Simulation summary

According to r2SCAN, RbCuF6 [R-3] (on the lattice of CsCuF6) has a G$_{VRH}$ of 4.20 GPa, a Hill-averaged Young's modulus of 10.72 GPa, a C$_{11}$ of 16.11 GPa, a C$_{12}$ of 5.03 GPa, a C$_{13}$ of 3.62 GPa and a C$_{33}$ of 14.99 GPa.